Computed values

Crystal & Symmetry & Theory & Magnetization M [μ_B/atom] \\
\hline
Ni3RuSi2 & Pmc21 & r²SCAN & 0.00 \\